silver atom replacing molybdenum in a free-standing 2H-MoSe₂ monolayer by dielectric-dependent range-separated hybrid r2SCAN -> equilibrium charge state at midgap 0.00 e, upper end of the range of stable charges 1 e, minimum stable defect charge q_min -1 e
MoP (P6̄m2), lithium diffusion by exchange with a vacancy, Mo-site substitutional–vacancy pair, vacancy also on the Mo site by r²SCAN (remark: a structure wasn't relaxed in its final electronic state) -> Bader charge on Li in the most stable configuration 0.86 e, magnetic moment of Li in the lowest-energy state 0 μ_B, ground-state relaxation volume -0.5 Å3, d_min(Li-P) in the lowest-energy configuration 2.49 angstrom, d_min(Li-Mo) in the lowest-energy configuration 3.16 angstrom
the reactant complex of the gas-phase abstraction WH2Cp2 + Br → WHCp2 + HBr, doublet by ωB97X-D3(BJ) -> tungsten–hydrogen distance for the bond that the reaction cleaves 1.69 angstrom, Mayer bond order (MBO) of the W–H bond cleaved during the reaction 0.87, Br-H internuclear distance for the bond formed in going from reactants to products 2.71 angstrom, Mayer bond order of the Br–H bond formed in the reaction 0.00
Mg_3 on α-cristobalite SiO₂(101) with 4.9 F/nm², best structure from the search, no reaction with the substrate by PBEsol (remark: the same calculation in r2SCAN+rVV10 missed its lab check; the flat form isn't level) -> island binding energy per atom with respect to well-separated adatoms (> 0 if bound) 0.21 eV, energy to remove one atom from the cluster as an isolated adatom 0.49 eV, formation energy per metal atom (reference: bulk metal) 1.45 eV, average binding energy per atom of the supported cluster, free-atom reference (positive = bound) 0.27 eV
amorphous In-Ga-O with In:Ga = 3:1, O atom (bonded to 3 In and 1 Ga; 2.44 Å from the defect) at interstitial H (charge -1; as H on metal; nearest metals In at 1.9 Å, In at 1.9 Å, In at 2.4 Å, In at 3.1 Å and In at 3.2 Å) by HSE06 on r2SCAN geometries (remark: such values missed their lab check; a learned potential made the glass; usually not the lowest form at this charge) -> ¹⁷O QCC (C_Q) -3.78 MHz
ordered Hf₀.₅Zr₀.₅O₂ (Pc), tantalum-magnesium pair (Ta_Hf–Mg_Hf), polar orthorhombic phase, Hf and Zr in alternate (001) planes, charge -2, spin 1/2, about C1 symmetry, nucleus: Mg with 6 O at 2.07 to 2.30 Å, part of the defect, 3.59 Å from the atom with the most spin by DD-PBE0 on HSE06 geometries -> integrated spin magnetization in the atom's Voronoi volume 0.000 electrons
Pt_3 cluster on the clean InP(110) surface, most stable structure found, including reactions with the surface by PBEsol (remark: the same calculation in r2SCAN+rVV10 missed its lab check; an atom lies within the surface; may include a change of the surface itself; it reacts with the surface, and a lower structure may well be missing) -> island binding energy per atom with respect to well-separated adatoms (> 0 if bound) 0.48 eV
monoclinic Hf₀.₅Zr₀.₅O₂, space group P21/c, doped with praseodymium (18.8% of cation sites) and containing 4.69% compensating oxygen vacancies, relaxed lattice parameters and positions (zero stress), one Hf₁₃Zr₁₃Pr₆O₆₁ SQS, no configurational averaging by PBEsol (remark: not checked against measurements) -> ⟨ε∞⟩ 4.94
near-interface Ge vacancy in SiO₂/Si₀.₇₅Ge₀.₂₅(110) (Si₀.₇₅Ge₀.₂₅ pseudomorphic to Si), 6.8 Å deep in Si₀.₇₅Ge₀.₂₅ from interface 1, site coordinated by 1 Ge and 3 Si by HSE06 (remark: one site in one model; a nearby site is lower; a lower state of another sort isn't counted; this method missed its lab check) -> effective correlation energy U_eff at charge state -1 0.03 eV
a Si vacancy near the interface of Al2O3 on Si(001), 0.2 Å into the Si from interface 1, the upper (001) face of Si against Al2O3, at a site bonded to 2 O + 2 Si by TASK (remark: one site in one model; one charge is only metastable; includes a wider rearrangement of the stack; the carrier is trapped on other atoms nearby; its rebonding leaves an atom further out short of a bond; not converged with the cell's size; the same calculation in HSE06 missed its lab check) -> -1/-2 CTL with respect to the VBM of Si 1.53 eV
Pd at the coincidence interface of Ru(0001) with β-Si3N4(0001), one solute atom per 1.58 nm², matched at 25:3 surface cells, rotated by 30°, Si3N4 strained by 2.6% and 2.6% by RPBE (remark: not checked against measurements; an idealized interface, with no sites tried inside the Si3N4) -> segregation energy at the preferred site with respect to the substitutional position in bulk Ru (negative = exothermic) -0.83 eV
gas-phase ion-pair formation e⁻ + Cr(CO)4(SMe2) → Cr(CO)3(SMe2)⁻ + CO⁺ + e⁻ by B2GP-PLYP-D3(BJ)//ωB97X-D3(BJ) (remark: not checked against measurements; the double hybrid and the other functionals disagree; spin-contaminated) -> thermochemical threshold Eth(0 K) 15.78 eV
wurtzite GaN, vacancy-germanium pair (V_N–Ge_Ga), overall spin moment 0 μB when the defect charge is +2, 1 μB when it is +1, metastable arrangement when it is +1 by HSE06 + one-dimensional multiphonon theory (remark: the pair isn't bound at some charges; from an extrapolated curve; such values missed their lab check badly, and real capture can be far faster) -> direct non-radiative multiphonon capture cross-section for electrons at room temperature, defect initially in charge state +2 1.4e-13 cm², direct non-radiative multiphonon capture cross-section for electrons at 150 K, defect initially in charge state +2 2.6e-13 cm², direct non-radiative multiphonon capture cross-section for electrons at 450 K, defect initially in charge state +2 9.2e-14 cm², direct multiphonon electron capture coefficient at room temperature for the defect in charge state +2 3.6e-06 cm³/s, Eσ for electron capture near 300 K, initial charge state q = +2 -0.02 eV
perovskite SrZrO₃ with 1 Ga and 1 Ta both substituting for Zr per 8 formula units, lowest-energy arrangement found, stress-free, space group P1̄, pseudocubic axes with a ≤ b ≤ c, single domain at 0 K, clamped strain by PBEsol (remark: not checked against measurements) -> relative permittivity εr in the c direction from the D–E chord between ±1 MV/cm 44.4, change in c-axis polarization from 0 to 1 MV/cm 3.84 μC cm⁻², stored energy density at 1 MV/cm along the c axis 1.91 J/cm³
beta-Ga₂O₃, zinc-iron pair (Zn_Ga–Fe_Ga), charge 0, spin 2, on the Ga site with 4 O at a mean 1.84 Å and the Ga site with 6 O at a mean 2.00 Å, about C1 symmetry, nucleus: O with 3 Ga at 1.86 to 2.06 Å and 1 Fe at 2.13 Å, 2.13 Å from the atom with the most spin by HSE06 -> atomic p spin population ρp (PAW sphere) 0.048 electrons
hafnon (HfSiO₄), interstitial platinum (Ptᵢ) by DD-RSH-CAM (remark: a lower state may be missing; this method missed its lab check on levels) -> ZPL energy for electron capture by the +1 charge state 4.58 eV, Franck–Condon relaxation energy on electron trapping by the +1 charge state 1.70 eV, ⟨ħω⟩ (e⁻ capture, initial q = +1) 64 meV, Huang–Rhys factor (lower bound) for electron capture in the +1 charge state 26.4, classical CC-diagram barrier to nonradiative electron trapping by a defect of charge +1 1.22 eV, photoluminescence peak energy for radiative recombination of a conduction-band electron with the defect in charge state +1 2.88 eV
neutral Al–N bond hydrolysis in AlCl₂(H₂O)–NHAl(OH)₂(H₂O) (AlN cluster model) in water, hydrolysis pathway, in pure water, 3 extra water molecules treated explicitly by r2SCAN-D4/SMD//B3LYP-D4 (remark: this method missed its lab check; the change with temperature is unreliable; the metal has fewer neighbors than in many solids, so may react far more easily than its film; the metal may hold too few waters; ωB97M-V's barriers on metals are below measured ones; forms with a further bridge, which can be much lower, were left out) -> log10 of the Eyring rate constant per bond (s⁻¹) in pure water at 80 °C 4.3, log10 of the Eyring rate constant per bond (s⁻¹) in pure water at 160 °C 6.0
SiO₂ on (001) silicon, added F atom (bonded to 1 Si at 1.67 Å; 0.6 Å into the amorphous SiO2 from the interface) at a regular Si-Si bond with added F (charge -1; 0.3 Å into the amorphous SiO2 from the interface) in a stack by HSE06 (remark: one small model of the interface; the passivant doesn't stay bonded at the defect) -> IAO partial charge on F in the ground state -0.59 e
ethanethiol molecule adsorbed on the clean (100) surface of TiC, undissociated, 0.82 molecules/nm² by r2SCAN+rVV10 (remark: at best metastable, as a reacted form is lower in r2SCAN+rVV10) -> net Bader charge of the adsorbate 0.00 e, change in surface work function due to the adsorbate -0.57 eV
interstitial H near the interface of ZrO2/SiO2 on Si(001), 0.4 Å into the amorphous ZrO2 from interface 2, the first interface of SiO2 with ZrO2, bonded to 1 O at charge +1, bonded to 2 Zr at charge -1 by r²SCAN (remark: one site in one model; includes a wider rearrangement of the stack; the H stays a proton, with its electrons on the stack's own atoms; its depth differs with its charge; the same calculation in HSE06 missed its lab check) -> effective correlation energy U_eff at charge state 0 -1.86 eV
antiparallel bilayer of GaSe-type AlSe on PtSe2 midway between AbC AccA and AbC BaaB stacking, stacking notation starts at the bottom, capitals mark anions, common in-plane lattice imposed on the layers by rev-vdW-DF2 (remark: not checked against measurements) -> electrostatic potential difference (vacuum above minus vacuum below) 206.3 mV
bare Ge(100), with buckled dimers (p(2×2)), surface Ge atom (bonded to 3 Ge, and to B of the adsorbate; 0.4 Å below the adsorbate-free surface's top heavy atom) beside intact adsorbed BCl3, coverage 0.78 per nm² by PBEsol ΔSCF on r2SCAN+rVV10 geometries (remark: its lab check passed, but had no case like this; partly dissociated, with a bond stretched by over 18%; a 3p hole stands in for the 3d one; at best metastable, as a reacted form is lower) -> Ge 3d5/2 BE (vs. E_vac of the adsorbate-free surface, one-point calibration to experiment) 33.71 eV, Ge 3d5/2 chemical shift referenced to the substrate's own Ge 3d5/2 line -0.11 eV
zinc-blende ZnS (F-43m), P on S's site, net spin 0 μB at charge +1 and 1 μB at charge 0 by HISS (remark: this method missed its lab check) -> transition level ε(+/0) measured from the VBM 0.77 eV, transition level ε(+/0) measured down from the CBM 3.15 eV
TiN(100) surface with one Ti atom 0.2 Å below it replaced by Ga by rev-vdW-DF2 -> vertical position of Ga above the clean surface's outermost atoms 0.07 angstrom, Ga displacement from the ideal lattice site 0.24 angstrom, shortest Ga–N distance 2.13 angstrom, net charge on gallium (Bader partitioning) 1.39 e, largest shift in a host atom's position 0.05 angstrom
rhombohedral perovskite LaAlO₃, magnesium-calcium pair (Mg_Al–Ca_La), energetically preferred configuration in each charge state by HSE06 (remark: rough, as the host's stress is far from linear; not checked against measurements) -> P_min (q = 0), lowest principal value of the elastic dipole tensor Pij (P > 0 for expansion) -6.3 eV, middle principal value of the elastic dipole tensor Pij at q = 0 (positive = expands the crystal) 17.2 eV, elastic dipole tensor, max. principal value (q = 0, > 0 for expansion) 19.7 eV
amorphous mixed oxide of indium, gallium and zinc in the atomic proportions 1:4:1, Ga atom (bonded to 4 O; to 5 O without the defect; 2.18 Å from the defect) at an O vacancy with one H 2.5 Å away (charge +1; as H on metal; the missing O was bonded to 3 Ga; the metals nearest to the vacant site are Ga at 1.8 Å, Ga at 2.2 Å, Ga at 2.3 Å, Zn at 2.8 Å and Ga at 3.1 Å) by LAK on r2SCAN geometries (remark: such values missed their lab check; a learned potential made the glass) -> ⁷¹Ga quadrupole coupling constant (C_Q) 17.9 MHz
HCOOH* dissociation into HCO* and OH* on Ru(101̄5) with 5.9 preadsorbed C₂H₅ per nm², surface cell area 1.35 nm² by optB88-vdW//rev-vdW-DF2 (remark: the same calculation in rev-vdW-DF2 missed its lab check on clean surfaces' barriers; the layer rearranges into a higher form than its reference, and a lower one may exist; the layer rearranges into a lower form than its reference; the layer has a lower arrangement that the search missed; the barrier may be too high, as the path starts above the reactants' lowest state; the search may have missed a lower arrangement of the layer) -> reverse barrier referenced to the products adsorbed separately 1.32 eV
HfN (Fm3̄m), substitutional iridium impurity at the nitrogen site (Ir_N) by r²SCAN -> partial charge on iridium from Bader analysis -2.10 e, atomic magnetic moment of iridium 0 μ_B, V_rel 17.6 Å3, minimum Ir-Hf distance 2.45 angstrom
amorphous In-Ga-O with In:Ga = 1:2, O atom (neighbours Ga at 1.84 Å (which has 5 O), Ga at 1.93 Å (5 O), Ga at 2.07 Å (5 O)), melt-quench model no. 1, without defects, 1 eV smearing, energy calibration from the experimental ZnO peak position by r2SCAN with a full core hole (remark: not checked against measurements; a learned potential made the glass) -> O K-edge XAS peak cross-section (1st of 3 peaks) 0.99 Mb, O K-edge absorption cross section at the 2nd of 3 peaks 1.08 Mb, photoabsorption cross-section σ at the 3rd of 3 O K-edge peaks 0.38 Mb
PO* + * → O* + P* on Pt(111), with * a surface site by rev-vdW-DF2 (remark: not checked against measurements) -> ΔrE for separately adsorbed species 1.03 eV
β-Si₃N₄(0001) (6.0 NH₂/nm², 6.0 NH/nm²), Co atom (in a molecule with no bond to the surface; bonded to 5 C and Co; one of 2 alike) of intact adsorbed dicobalt hexacarbonyl tert-butylacetylene, adsorbed at an areal density of 0.67/nm² by HSE06 ΔSCF on r2SCAN+rVV10 geometries (remark: its lab check passed, but had no case like this; its calibration, in a metal, may not carry over; less sure, as electrons probably drifted into a level that the hole pulls down; less sure for a transition metal in a compound) -> Co 2p3/2 BE (vs. E_vac of the adsorbate-free surface, one-point calibration to experiment) 785.68 eV
(O₂)_i in a-InGaO (In:Ga = 1:5), charge -1, as a superoxide ion, with O bonded to Ga at 2.14 Å, Ga at 2.27 Å, and O bonded to Ga at 2.13 Å by r²SCAN (remark: a learned potential made the glass) -> d(O–O) 1.318 angstrom, highest harmonic LVM wavenumber of the defect in a rigid host 1186 1/cm, ⟨q_Bader⟩ of those O atoms -0.40 e